DFT results

Pd–Os pair (neutral atoms, isolated), lowest electronic state found, classical scattering by the repulsive part of the potential, by centre-of-mass energy by scalar-relativistic CCSD(T) (remark: not checked against measurements; less sure, as one determinant describes the pair poorly) → σ$_m$ at 100 eV 4.99 Å²
S–Ru pair (neutral atoms, isolated), lowest electronic state found, classical scattering by the repulsive part of the potential, by centre-of-mass energy by scalar-relativistic CCSD(T) (remark: not checked against measurements; less sure, as one determinant describes the pair poorly) → σ$_m$ at 300 eV 2.33 Å², σ$_m$ at 1000 eV 1.20 Å², σ$_m$ at 3000 eV 0.582 Å²
Zr–Tl pair (neutral atoms, isolated), lowest electronic state found, classical scattering by the repulsive part of the potential, by centre-of-mass energy by scalar-relativistic r2SCAN (remark: not checked against measurements) → σ$_m$ at 100 eV 5.62 Å², σ$_m$ at 300 eV 3.57 Å², σ$_m$ at 1000 eV 2.05 Å², σ$_m$ at 3000 eV 1.13 Å²
isolated neutral Xe–Xe atom pair, lowest electronic state found, classical scattering by the repulsive part of the potential, by centre-of-mass energy by scalar-relativistic Hartree-Fock (remark: the same calculation in r2SCAN missed its lab check on noble gases' repulsion below 80 eV) → σ$_m$ at 100 eV 7.21 Å², σ$_m$ at 300 eV 4.21 Å², σ$_m$ at 1000 eV 2.25 Å², σ$_m$ at 3000 eV 1.17 Å²
C–Ga pair (neutral atoms, isolated), lowest electronic state found, classical scattering by the repulsive part of the potential, by centre-of-mass energy by scalar-relativistic CCSD(T) (remark: not checked against measurements) → σ$_m$ at 100 eV 2.12 Å², σ$_m$ at 300 eV 1.15 Å², σ$_m$ at 1000 eV 0.547 Å², σ$_m$ at 3000 eV 0.226 Å²
Mg–Ge pair (neutral atoms, isolated), lowest electronic state found, classical scattering by the repulsive part of the potential, by centre-of-mass energy by scalar-relativistic r2SCAN (remark: not checked against measurements) → σ$_m$ at 100 eV 3.01 Å², σ$_m$ at 300 eV 1.76 Å², σ$_m$ at 1000 eV 0.863 Å², σ$_m$ at 3000 eV 0.394 Å²
N–S pair (neutral atoms, isolated), lowest electronic state found, classical scattering by the repulsive part of the potential, by centre-of-mass energy by scalar-relativistic Hartree-Fock (remark: not checked against measurements) → σ$_m$ at 100 eV 2.03 Å², σ$_m$ at 300 eV 1.11 Å², σ$_m$ at 1000 eV 0.448 Å², σ$_m$ at 3000 eV 0.174 Å²
Na–Pt pair (neutral atoms, isolated), lowest electronic state found, classical scattering by the repulsive part of the potential, by centre-of-mass energy by scalar-relativistic r2SCAN (remark: not checked against measurements) → σ$_m$ at 100 eV 3.64 Å², σ$_m$ at 300 eV 2.23 Å², σ$_m$ at 1000 eV 1.15 Å², σ$_m$ at 3000 eV 0.575 Å²
Cl–Cd pair (neutral atoms, isolated), lowest electronic state found, classical scattering by the repulsive part of the potential, by centre-of-mass energy by scalar-relativistic Hartree-Fock (remark: not checked against measurements) → σ$_m$ at 100 eV 4.09 Å², σ$_m$ at 300 eV 2.46 Å², σ$_m$ at 1000 eV 1.31 Å²
Br–Rh pair (neutral atoms, isolated), lowest electronic state found, classical scattering by the repulsive part of the potential, by centre-of-mass energy by scalar-relativistic Hartree-Fock (remark: not checked against measurements) → σ$_m$ at 100 eV 4.59 Å², σ$_m$ at 300 eV 2.97 Å², σ$_m$ at 1000 eV 1.63 Å², σ$_m$ at 3000 eV 0.852 Å²
Zn–W pair (neutral atoms, isolated), lowest electronic state found, classical scattering by the repulsive part of the potential, by centre-of-mass energy by scalar-relativistic MP2 (remark: not checked against measurements; less sure, as one determinant describes the pair poorly) → σ$_m$ at 100 eV 4.36 Å², σ$_m$ at 300 eV 2.79 Å²
an isolated pair of neutral Te and Cs atoms, lowest electronic state found, classical scattering by the repulsive part of the potential, by centre-of-mass energy by scalar-relativistic MP2 (remark: not checked against measurements) → σ$_m$ at 100 eV 6.48 Å², σ$_m$ at 300 eV 3.99 Å²